First-principles data

Within vdW-DF2, the (010) surface of K2S2O5 (P21/m) (12.3 Å film) is found to have a calculated direct band gap of 3.166 eV.
Within HSE12, monoclinic Mg5CdS6 (C2/m) is found to have a calculated direct band gap of 3.430 eV.
Within HSE, an orthorhombic HgZnS2(010) slab (Pna2_1) (slab thickness = 4.0 Å) is found to have a calculated direct band gap of 3.107 eV.
Within r2SCAN+D3(BJ), an orthorhombic silver selenate(001) slab (Fddd) (slab thickness = 6.3 Å) is found to have a calculated direct band gap of 1.586 eV.
a tetragonal Zr2Pt2GaBi(110) slab (I-42d) (slab thickness = 11.2 Å) was studied in HSEsol+SOC (remark: doubtful: the gap is so narrow that the bands may be crossed or inverted), where its calculated direct band gap equals 0.163 eV.
an orthorhombic Cd2SSe(100) slab (Pmmn) (slab thickness = 3.9 Å) was studied in N12-SX, where its calculated direct band gap equals 1.857 eV.
a monoclinic AuAlS2(001) slab (C2/c) (slab thickness = 11.7 Å) was studied in r²SCAN, where its calculated direct band gap equals 2.205 eV.
a tetragonal BaPbCl4(101) slab (P4/mmm) (slab thickness = 16.3 Å) was studied in HSE, where its calculated direct band gap equals 4.562 eV.
a tetragonal Li2ZnSiS4(100) slab (I-4) (slab thickness = 5.5 Å) was studied in HSE, where its calculated direct band gap equals 4.015 eV.
Within HSE, the (11-20) surface of Cs2LiIrBr6 (P-3m1) (14.9 Å film) is found to have a calculated direct band gap of 2.986 eV.
A sheet of ZrSSe (Pmn21) (2 layers) was studied in TASK, where its calculated direct band gap equals 1.540 eV.
Within optB88-vdW, the (010) surface of Rb2CuTaSe4 (Fddd) (13.8 Å film) is found to have a calculated direct band gap of 1.621 eV.
A (11-20)-oriented slab of ScInS2 (thickness: approx. 7 Å, indexing: ordered cell, substitution: Se for outermost S) was studied in HSE, where its calculated direct band gap equals 1.891 eV.
The (110) surface of InGa2Sb3 (Cmc21) (8.6 Å film) was studied in HISS+SOC, where its calculated direct band gap equals 1.756 eV.
Within HSE06+D3(BJ), a freestanding sheet of tetragonal thorium nitride iodide (P4/nmm) (2-layer-thick film) is found to have a calculated direct band gap of 3.825 eV.
Within HSE, orthorhombic Sr2MgBi2 (Cmc2_1) is found to have a calculated direct band gap of 0.993 eV.
Within DFT-LDA, a monoclinic scandium(III) selenide(010) slab (P2_1/m) (slab thickness = 13.3 Å) is found to have a calculated direct band gap of 1.220 eV. Experimentally, bulk Sc2Se3 (Fddd) has a band gap of 2.13 eV.
Within SCAN+rVV10, triclinic CsTiSeS2 (P-1) is found to have a calculated direct band gap of 1.213 eV.
Within HSE12s, an orthorhombic strontium metasilicate(010) slab (Pna2_1) (slab thickness = 5.6 Å) is found to have a calculated direct band gap of 5.237 eV.
an orthorhombic KCNS(010) slab (Pbcm) (slab thickness = 6.6 Å) was studied in r²SCAN, where its calculated direct band gap equals 4.870 eV.
a monoclinic MgCd2O3(010) slab (Cc) (slab thickness = 5.2 Å) was studied in r²SCAN, where its calculated direct band gap equals 1.755 eV.
a tetragonal In2SnSe(110) slab (I-42d) (slab thickness = 6.7 Å) was studied in WC, where its calculated direct band gap equals 0.157 eV.
an orthorhombic YTaIr2Sb2(100) slab (Pmn2_1) (slab thickness = 11.2 Å) was studied in r²SCAN (remark: doubtful: the gap is so narrow that the bands may be crossed or inverted), where its calculated direct band gap equals 0.168 eV.
Within HSE, orthorhombic CdHgS2 (Pna2_1) is found to have a calculated direct band gap of 1.290 eV.